First-principles data

HSE06 predicts that Ge3Mg2O8 (P4332) has a formation enthalpy of -2.1 eV per atom.

r2SCAN gives Ba2Ag3InSn4 (P-4m2) a formation enthalpy of -0.5 eV per atom.

r²SCAN+U predicts that CaTi2O4-type ferroferric oxide has a formation enthalpy of -1.6 eV per atom. When Fe3O4 (magnetite, Fd-3m) is measured, the formation enthalpy is -1118.4 kJ/mol (298.15 K).

r²SCAN+rVV10 gives BaSnS2 (P21/c) a formation enthalpy of -1.5 eV per atom.